First-principles data

| Formula | System | Theory | Quadrupole coupling constant e²qQ/h of ⁷⁵As [MHz] | Voronoi atomic spin population ρ [electrons] |
|---|---|---|---|---|
| zinc-blende GaAs | W interstitial, charge +2, spin 1, about C3v symmetry, nucleus: As with 4 Ga at 2.50 to 2.53 Å and 1 W at 2.78 Å, 2.78 Å from the atom with the most spin, mean of 3 alike | DD-PBE0 on HSE06 geometries | 28.9 | 0.085 |